First-principles data

| compound | theory | remark | distance to the nearest Al atom (at the step's foot) [Å] | magnitude of its Hirshfeld spin moment (at the step's foot) [μB] |
|---|---|---|---|---|
| Al/Al(111), single adatom at a B-type step with alternating Al and Ge edge atoms | r²SCAN+rVV10 | the adatom is metastable, as it's lower once it enters or rearranges the surface; the added element's arrangement is assumed | 2.68 | 0.00 |